| Formula | Space group | Case | Method | Result |
|---|---|---|---|---|
| RbBr2Cl | P4/mmm | - | DFT (PBEsol) | calculated minimum direct band gap 1.628 eV |
| TaMoO4 | - | sheet, -1.5% biaxial strain in its plane | LDA+U | calculated bandgap 0.00 eV |